1. Ti-Zn-Ga compound Ti₃Zn₂Ga (Cmmm, No. 65): DFT-PBEsol cell volume per atom 15 Å³/atom
2. Cu2In2SeS3 (C2), temperature: 300: Boltzmann equation in PET-MAD, on a structure that the potential relaxed and DFT didn't relative coherence contribution to the lattice thermal conductivity at 300 K (BTE, machine-learned potential) 2.18 %, τ_4ph⁻¹/τ_tot⁻¹ for heat-carrying phonons at T = 300 K (machine-learned potential, Boltzmann equation) 17.4 %, MFP below which phonons contribute 50% of κ_lat at 300 K (ML potential, BTE) 141.3 nm, lattice contribution to the a-axis thermal conductivity at 300 K (MLFF + BTE) 6.01 W m-1 K-1, lattice thermal conductivity κ_b at 300 K from BTE calculations with an ML potential 4.85 W m-1 K-1, c-axis κ_lat at 300 K from Boltzmann transport with a machine-learned force field 5.14 W m-1 K-1
3. SnF4 (I4/mmm), element: F, site: F2: the Bethe-Salpeter equation for an X-ray absorption spectrum (on r2SCAN's bands) (remark: at one of F's 2 sites) BSE-calculated cross-section σ at the first peak of the fluorine K-edge NEXAFS spectrum 1.82 Mb
4. MgCdSe2 (Pmn21): DFT-HSE06 calculated band-gap energy 2.4 eV
5. calcium rhodium germanide CaRh₃Ge₇ (R3̄c, No. 167), (0001)-oriented surface: r2SCAN+rVV10 surface energy per unit area 1.4 J/m2
6. Ag₃SbTe₃ (R3̄, No. 148), (112̄0)-oriented surface: r2SCAN+rVV10 surface energy per unit area 0.4 J/m2
7. niobium sulfide Nb₃S₂ (I4/mmm, No. 139): r2SCAN+rVV10 plasma energy along the a direction 5.20 eV, plasma frequency for light polarized along b 5.20 eV, c-axis plasma frequency 2.43 eV, maximum plasma frequency over all directions 5.20 eV
8. AlGeP (R3m): DFT-r2SCAN density ρ 3.38 g cm⁻³, decomposition energy ΔE_d (compound minus competing phases) 67 meV atom⁻¹, cohesion energy 4.05 eV/atom
9. SnAg₂Te₂Se (Cmc2₁, No. 36), (1 0 0)-oriented surface: DFT-r2SCAN E_vac − E_VBM 5.1 eV
10. tin vanadium oxide SnV₂O₆ (C2/m, No. 12): r2SCAN+U largest atom-resolved magnetic moment 0.77 μ_B, magnetization 0.00 T, magnetic energy difference ΔE = E_other − E_FM (lowest-energy other order) -22 meV per magnetic atom
11. In₂C₄As₂N₂H₁₆S₇ (C2/c, No. 15): DFT-HSE06 calculated minimum direct band gap 3.80 eV
12. Y-Zr compound YZr (Pbcm, No. 57): DFT-PBEsol E_f 0.0 eV/atom
13. rubidium telluride Rb₂Te₃ (Pnma, No. 62): Meep, on r2SCAN+rVV10 with the gap of HSE06 extinction ratio of the wire grid at 193 nm 23.6 dB, wire-grid transmittance T at λ = 193 nm 28 %
14. tetragonal ZrO₂: r2SCAN+rVV10 total magnetic moment per atom 0.0 μB/atom
15. Cu2ZnSiSeS3 (P1): r2SCAN+rVV10 density ρ 4.45 g cm⁻³, decomposition energy ΔE_d (compound minus competing phases) 4 meV atom⁻¹, cohesion energy 3.96 eV/atom
16. wurtzite-derived Zn₂PN₃: r2SCAN+rVV10, Reuss's bound at 300 K Reuss bulk modulus at 300 K from dispersion-corrected r2SCAN 192.8 GPa